## Sr2Ca4La [P3m1], (11-20) surface, 9.7 Å film
r²SCAN results
surface energy γ: 0.50 J m-2

## YAu2Ga2 [P4/nmm], (100) surface, 6.4 Å film
HSE results
DOS near EF (about ±0.2 eV): 0.506 states/eV per atom

## AuBi (0 0 1) surface [Fddd], 11.6-Å-thick slab
r2SCAN+SOC results
remark: doubtful: it includes the strain energy of another functional's geometry
surface energy γ: 0.31 J m-2

## FeIr2 [C2/c], neutral vacancy on the iridium sublattice (next to 4 Fe and 8 Ir), 48-atom supercell, Fe-rich conditions
r²SCAN results
E_form: 1.65 eV

## MgZnGa [C2/m]
r²SCAN results
closest atom–atom distance: 2.500 angstrom

## Hf4Ti2Al3C3 [C2/c], B substituting for C (site 2 of 2), 1 in 6
HSE results
DOS near EF (about ±0.4 eV): 0.299 states/eV per atom

## Li3MnPt4Sn4 [P-43m]
GGA-PBEsol results
remark: not the ground state
V/N: 19.3 A^3/atom

## CaInO2Cl [C2/m], (100) surface, 10.8 Å film
LDA results
E_vac − E_CBM: 4.97 eV

## CsIrS2 [P63/mmc]
r2SCAN+D3(BJ) results
theoretical E_gap: 1.51 eV

## Hf6Ti6AlIn3 [Fmm2]
GGA-PBEsol results
DOS near EF (about ±0.4 eV): 1.007 states/eV per atom
ΔH_mix relative to Hf3Ti3Al2 (Pmm2) and Hf3Ti3In2 (Pmm2): 3.056 meV atom⁻¹

## HfZr2N [Immm]
HSE results
theoretical E_gap: 0.00 eV

## MnCuGa (11-20) surface [P-6m2], 8.1-Å-thick slab
r²SCAN results
DOS near EF (about ±0.2 eV): 0.533 states/eV per atom
DOS spin polarization near EF: -46.21 %
maximum atom-resolved spin moment: 3.813 Bohr magnetons

## Nb [P63/mmc], (10-10) surface, 4.7 Å film
r²SCAN results
work function Φ: 3.88 eV
experiment: Nb (bcc, Im-3m): work function 3.99 eV (thermionic)

## Ag2SnSTe2 [Cmc21], (100) surface, 6.6 Å film
TASK results
ionization potential: 5.43 eV

## NaLiMnI2Br2 [C2]
vdW-DF-C09 results
theoretical E_gap: 2.05 eV

## L12 PtNi3, calcium on the nickel site, 1-in-24 replacement
SOGGA11 results
remark: doubtful
net magnetic moment of the simulation cell (spin only): 16.48 Bohr magnetons

## MgGaAlSe2Te2 [C2]
PET-MAD-S 1.6 (machine-learned potential) results
V/N: 29.0 A^3/atom

## Eu2OI2 [Ibam], sulfur on the oxygen site, 1-in-6 replacement
HSE results
theoretical largest energy gap near the Fermi level: 1.502 eV
theoretical E_LUMO − E_HOMO: 1.502 eV
net magnetic moment of the simulation cell (spin only): 84 Bohr magnetons
maximum atom-resolved spin moment: 6.806 Bohr magnetons

## BaTeI [Immm], (010) surface, 6.5 Å film
GGA-PBEsol results
E_vac − E_CBM: 3.14 eV

## Sr5N2S2 [C2/m]
HSE results
theoretical E_gap: 1.66 eV

## SrNiCu2 [R3m]
r²SCAN results
DOS near EF (about ±0.2 eV): 0.454 states/eV per atom
Fermi-surface average of vF: 5.496 10⁵ m/s

## PtCo2NiIrAl5 [Cm]
GGA-PBEsol results
ΔHf: -0.73 eV/atom

## Sc8C3N [R-3m], neutral Sc vacancy (next to 3 C), 24-atom cell
r²SCAN results
mean outward NN displacement Δr around the defect: 0.130 angstrom
maximum host-atom displacement Δr_max: 0.130 angstrom

## NaY3SiS7 [P63], neutral interstitial sodium, simulation box of 24 atoms
SCAN results
net magnetic moment of the simulation cell (spin only): 0.999 Bohr magnetons
maximum atom-resolved spin moment: 0.315 Bohr magnetons